scalar-relativistic CCSD(T) run on two-atom system of uncharged P and Sr in free space, state: lowest found, energy reference: free atoms (remark: not checked against measurements) finished: interaction energy (0.2 Å apart) = 10595.3 eV, interaction energy (0.25 Å apart) = 6513.2 eV, interaction energy (0.3 Å apart) = 4242.7 eV, interaction energy (0.35 Å apart) = 2920.1 eV, interaction energy (0.4 Å apart) = 2107.2 eV, interaction energy (0.45 Å apart) = 1560.4 eV
a collision-limit estimate on ωB97M(2)//PBE0-D3(BJ) run on gas-phase reaction MgCp(SH) → MgCp + SH (remark: not checked against measurements) finished: log10 of an upper bound on the high-pressure rate constant in s⁻¹ (200 °C) = -22.1, log10 of an upper bound on the high-pressure rate constant in s⁻¹ (300 °C) = -15.4, log10 of an upper bound on the high-pressure rate constant in s⁻¹ (400 °C) = -10.7
r2SCAN with half a core hole run on In-Ga-O in the amorphous phase (In:Ga at. ratio 1:1), O atom (neighbours Ga at 1.81 Å (which has 4 O), Ga at 1.83 Å (4 O), In at 2.19 Å (6 O); 1.63 Å from the defect) at an O vacancy (charge +2; the missing O was bonded to 1 In and 3 Ga; nearest metals In at 2.0 Å, Ga at 2.3 Å, Ga at 2.5 Å, Ga at 2.6 Å and Ga at 2.9 Å), spectrum broadened by 1 eV, photon energies calibrated using the experimental ZnO peak (remark: such values missed their lab check; a learned potential made the glass) finished: peak energy of the O K-edge absorption (5th of 6 peaks) = 545.3 eV, peak energy of the O K-edge absorption (6th of 6 peaks) = 547.2 eV
HSE06 on r2SCAN geometries run on InGaZnO4 quenched into the amorphous state at 3 K ps⁻¹, In atom (with a share of the trapped electrons; neighbours O at 2.09, 2.31, 2.35 and 2.45 Å; nearest metal Ga at 2.82 Å; 1.87 Å from the defect) at an O vacancy (charge 0; the missing O was bonded to 1 In and 2 Ga; nearest metals Ga at 1.7 Å, In at 1.9 Å, Ga at 2.4 Å, In at 3.3 Å and Ga at 3.4 Å) (remark: such values missed their lab check, which had only other elements; a learned potential made the glass) finished: quadrupole coupling C_Q of ¹¹⁵In = -350 MHz, field-gradient asymmetry η = 0.56
r2SCAN with spin–orbit coupling run on NbPSe [Immm], structure optimized with r2SCAN, axes chosen so that c > b > a finished: ballistic conductance per area (across the (111) plane) = 0.346 ×10¹⁵ S/m²
r2SCAN-D4/SMD//B3LYP-D4 run on aqueous oxidation of the Si-As bond of SiH2(OH)-AsH2 (a cluster model of arsenic-doped silicon) by H2O2, extra explicit H2O: 3, etchant: 1 mol/L, reaction type: multistep oxidation (remark: this method missed its lab check; in ωB97M-V/SMD it lies below a neighboring minimum, so is no barrier from that side) finished: Gibbs energy of the first transition state relative to the separated reactants (Si-O forms and H transfer, 25 °C) = 51.7 kJ/mol
r2SCAN run on Zr segregated at the Σ5 (210)[001] symmetric tilt grain boundary in fcc Cu, one solute per 0.86 nm² of boundary area (remark: not checked against measurements) finished: free-surface segregation energy from a substitutional site in bulk Cu (negative if bound) (solute at its most stable site on either fracture surface) = -0.46 eV
scalar-relativistic CCSD(T) run on two-atom system of uncharged Y and Xe in free space, state: lowest found, energy reference: free atoms (remark: not checked against measurements) finished: interaction energy (1.5 Å apart) = 50.18 eV, interaction energy (1.6 Å apart) = 35.88 eV, interaction energy (1.8 Å apart) = 18.58 eV, interaction energy (2.2 Å apart) = 5.078 eV, interaction energy (2.4 Å apart) = 2.607 eV, interaction energy (2.6 Å apart) = 1.342 eV
r2SCAN run on amorphous In-Ga-Zn oxide (In:Ga:Zn = 1:1:2), O atom (bonded to 1 Ga and 2 Zn; 2.99 Å from the defect) at an O vacancy holding one H (charge +1; as H on metal; the missing O was bonded to 1 Ga and 2 Zn; nearest metals Ga at 1.8 Å, Zn at 2.0 Å, Zn at 2.5 Å, Zn at 3.5 Å and Zn at 3.7 Å) (remark: not checked against measurements; a learned potential made the glass; without the cell's charged background, about 0.2 eV higher per unit of positive charge; with the core hole its sign may differ) finished: initial-state O 1s binding-energy shift (relative to its element's mean in the defect-free film) = 0.15 eV, initial-state O 1s binding-energy shift (relative to the same atom without the defect) = 0.10 eV
HSE06 run on LaNiPO [P4/nmm], r²SCAN geometry finished: product ρλ of resistivity and mean free path (constant mean free path, along a) = 12.1 ×10⁻¹⁶ Ω m², product ρλ of resistivity and mean free path (constant mean free path, along c) = 1430 ×10⁻¹⁶ Ω m², product ρλ of resistivity and mean free path (constant mean free path, from the conductivity's mean over directions) = 18.1 ×10⁻¹⁶ Ω m²
PBEsol run on CaPd2P2 [I4/mmm] (remark: not checked against measurements) finished: product ρλ of resistivity and mean free path (constant mean free path, along a) = 15.8 ×10⁻¹⁶ Ω m², product ρλ of resistivity and mean free path (constant mean free path, along c) = 9.47 ×10⁻¹⁶ Ω m², product ρλ of resistivity and mean free path (constant mean free path, averaged over directions) = 12.9 ×10⁻¹⁶ Ω m²
rev-vdW-DF2 run on adsorbed N2 on Ru(0001) with preadsorbed O at 11.8 atoms/nm², surface cell area 1.02 nm² finished: net Bader charge on the adsorbate = -0.10 e, work function change on adsorption = -0.14 eV, highest harmonic wavenumber of the adsorbate = 2205 cm-1
r2SCAN with a full core hole run on amorphous In-Ga-Zn oxide (In:Ga:Zn = 1:3:6), O atom (neighbours Zn at 1.91 Å (which has 4 O), Zn at 1.96 Å (4 O), Zn at 1.97 Å (4 O), Zn at 2.09 Å (5 O)), defect-free, quenched sample 4, 1 eV broadening, energy scale calibrated to ZnO's measured peak (remark: not checked against measurements; a learned potential made the glass) finished: peak cross-section of the O K-edge absorption (1st of 2 peaks) = 1.14 Mb, peak cross-section of the O K-edge absorption (2nd of 2 peaks) = 0.52 Mb
r2SCAN+rVV10//rev-vdW-DF2 run on OH adsorbed on Al/Ni-terminated NiAl(110) (remark: the same calculation in rev-vdW-DF2 missed its lab check) finished: formation energy (against H2O(g) and H2(g)) = -0.81 eV
ωB97X-V run on transition state of the gas-phase reaction MoOCl4 + Si(NH2)(OSiH3)3 → Mo(NHSi(OSiH3)3)(OH)Cl4, singlet path; second reactant: a molecular model of an amino group on oxide; surface modeled: silicon oxynitride finished: magnitude of the imaginary frequency = 1039 cm-1, total Hirshfeld charge on the first reactant's atoms = 0.07 e
harmonic transition-state theory on optB88-vdW//rev-vdW-DF2 run on WF2(ads) → WF(ads) + F(ads) on the W(110) surface (remark: the same calculation in rev-vdW-DF2 missed its lab check on barriers) finished: log10 of the forward rate constant in s⁻¹ (200 °C) = 5.9, log10 of the forward rate constant in s⁻¹ (300 °C) = 7.2, log10 of the forward rate constant in s⁻¹ (400 °C) = 8.2, log10 of the backward rate constant in s⁻¹ (300 °C, per site at unit coverages) = 8.4
rev-vdW-DF2 run on SiCl3N(C(CH3)(NCH(CH3)2))(CH(CH3)2) surface species on (100)-oriented, Co/Si-terminated CoSi (remark: a lower, chelated state may have been missed) finished: zero-point energy change on adsorption = -0.05 eV, net Bader charge on the adsorbate = -0.03 e, work function change on adsorption (one adsorbate per 1.56 nm²) = -0.69 eV, highest harmonic wavenumber of the adsorbate = 3066 cm-1
HSE06 on r2SCAN geometries run on a-In–Ga–Zn–O with cation ratio In:Ga:Zn = 1:3:2, Ga atom (neighbours O at 1.78, 1.84, 1.84 and 1.95 Å; nearest metal Zn at 2.95 Å; 4.88 Å from the defect) at an O vacancy (charge +1; the missing O was bonded to 1 In and 2 Ga; nearest metals Ga at 1.8 Å, Ga at 1.9 Å, In at 2.7 Å, Zn at 3.4 Å and In at 3.5 Å) (remark: not checked against measurements; a learned potential made the glass; this method's Ga and In couplings were 30 to 70% too small in two measured radicals; the isotropic part lacks core polarization; this form is never the stable one in HSE06) finished: isotropic ⁶⁹Ga hyperfine coupling = 23.6 MHz, principal ⁶⁹Ga hyperfine value (smallest in size) = 20.6 MHz, principal ⁶⁹Ga hyperfine value (middle in size) = 21.1 MHz, principal ⁶⁹Ga hyperfine value (largest in size) = 29.1 MHz
HSE06-D3(BJ)//r2SCAN+rVV10 run on HfF4(100), reaction Hf(CH3)2* + 2 F* → Hf vacancy + HfF2(CH3)2(g) at a top Hf atom (originally bonded to 6 F), 1.52 nm² cell (remark: not checked against measurements) finished: desorption energy of the etch product = 3.00 eV
ωB97M-V//ωB97X-D3(BJ) run on SOF⁻ + O dissociation channel of isolated SO2F⁻ (remark: not checked against measurements) finished: dissociation energy at 0 K = 6.14 eV
ωB97M-V//ωB97X-D3(BJ) run on gas-phase electron-impact dissociative ionization GeF2(OH) + e⁻ → F⁺ + GeF(OH) + 2e⁻ (remark: not checked against measurements) finished: thermochemical threshold energy at 0 K = 20.29 eV
r2SCAN ΔSCF run on In-Zn-O in the amorphous phase (In:Zn at. ratio 1:3), O atom (of a hydroxyl; neighbours Zn at 2.16 Å (which has 4 O), In at 2.25 Å (5 O), Zn at 2.26 Å (5 O); H at 0.974 Å; 0.97 Å from the defect) at interstitial H (charge +1; as a hydroxyl; nearest metals Zn at 2.2 Å, Zn at 2.3 Å, In at 2.7 Å, In at 2.8 Å and Zn at 2.9 Å) (remark: a learned potential made the glass; without the cell's charged background, about 0.2 eV higher per unit of positive charge) finished: core-level O 1s binding-energy shift (relative to its element's mean in the defect-free film) = 1.52 eV
r2SCAN run on Ga-Zn-O in the amorphous phase (Ga:Zn at. ratio 1:1), O atom (bonded to 3 Ga; 3.12 Å from the defect) at an O vacancy (charge 0; the missing O was bonded to 2 Ga and 1 Zn; nearest metals Zn at 1.6 Å, Ga at 1.6 Å, Ga at 2.7 Å, Zn at 3.7 Å and Ga at 3.7 Å) (remark: such values missed their lab check; a learned potential made the glass; the sign means little, as η is near 1) finished: quadrupole coupling C_Q of ¹⁷O = -6.38 MHz, field-gradient asymmetry η = 0.97
r2SCAN-D4//ωB97X-D3(BJ) run on gas-phase dissociative ionization e⁻ + LaCl3(NCMe) → LaCl3⁺ + MeCN + 2 e⁻, NCMe: acetonitrile (remark: not checked against measurements) finished: thermochemical threshold energy at 0 K = 10.99 eV